[TASK] V_Si near the SiO₂/Si(110) interface, Si side of interface 1, 6.7 Å in, site bound to 4 Si (remark: one site in one model; one charge is only metastable; a nearby site is lower; a lower state of another sort isn't counted; the same calculation in HSE06 missed its lab check): E_t − E_v (+2/+1), Si = -0.47 eV